Cs2GeP4O13 [P-1, No. 2] by r2SCAN meta-GGA → mean Bader charge (Cs) 0.92 e, mean Bader charge (Ge) 2.69 e, mean Bader charge (P) 3.87 e, mean Bader charge (O) -1.54 e
KBiTe2O8 [C2/c] by r2SCAN meta-GGA → mean Bader charge (K) 0.88 e, mean Bader charge (Bi) 2.12 e, mean Bader charge (Te) 3.42 e, mean Bader charge (O) -1.23 e
FrLuZnTe3 [Cmcm, No. 63] by r2SCAN+rVV10 → mean Bader charge (Fr) 0.79 e, mean Bader charge (Lu) 1.82 e, mean Bader charge (Zn) 0.54 e, mean Bader charge (Te) -1.05 e
Tl4CeTe4 [C2/m, No. 12] by r2SCAN+rVV10 → mean Bader charge (Tl) 0.41 e, mean Bader charge (Ce) 1.67 e, mean Bader charge (Te) -0.83 e
Ti2MoRh [P4/mmm] by r2SCAN meta-GGA → mean Bader charge (Ti) 1.27 e, mean Bader charge (Mo) -1.07 e, mean Bader charge (Rh) -1.46 e
ZnMnSnO4 [P4122, No. 91] by r2SCAN+U → mean Bader charge (Zn) 1.34 e, mean Bader charge (Mn) 1.51 e, mean Bader charge (Sn) 2.52 e, mean Bader charge (O) -1.34 e
SrRh2Ga5 [Immm] by r2SCAN meta-GGA → mean Bader charge (Sr) 1.38 e, mean Bader charge (Rh) -1.09 e, mean Bader charge (Ga) 0.16 e
C5H7CdCl2NO2 [P212121, No. 19] by r2SCAN+rVV10 → mean Bader charge (N) -0.76 e, mean Bader charge (H) 0.27 e, mean Bader charge (Cd) 1.27 e, mean Bader charge (C) 0.19 e, mean Bader charge (O) -0.98 e, mean Bader charge (Cl) -0.67 e
W2Rh5Pt5 [C2/m, No. 12] by r2SCAN meta-GGA → mean Bader charge (W) 1.34 e, mean Bader charge (Rh) -0.07 e, mean Bader charge (Pt) -0.47 e
Sn6As2Te3S [C2/m] by r2SCAN+rVV10 → mean Bader charge (Sn) 0.75 e, mean Bader charge (As) -0.79 e, mean Bader charge (Te) -0.63 e, mean Bader charge (S) -1.01 e
Au8In2Bi [P-1, No. 2] by r2SCAN meta-GGA → mean Bader charge (Au) -0.30 e, mean Bader charge (In) 0.88 e, mean Bader charge (Bi) 0.67 e
LaSe2F [Imma] by r2SCAN meta-GGA → mean Bader charge (La) 2.07 e, mean Bader charge (Se) -0.63 e, mean Bader charge (F) -0.81 e